Calculated properties

zinc blende Al0.67Sc0.33N with Mg on 8.33% of the cation sites and Hf on 8.33% of the cation sites, stress-free, one quasi-random Al24Sc16Hf4Mg4N48 cell by HSE06 on r2SCAN+rVV10 geometries (remark: this method missed its lab check) -> calculated band gap (counting any defect levels) 3.20 eV
polar orthorhombic (Pca21) Hf0.5Zr0.5O2 with Y on 6.25% of the cation sites and compensating vacancies on 1.56% of the O sites, (001) film at -2% biaxial strain, one quasi-random Hf15Zr15Y2O63 cell, uniform polarization reversal through the tetragonal structure by HSE06 on r2SCAN+rVV10 geometries -> calculated band gap (at the transition state) 5.28 eV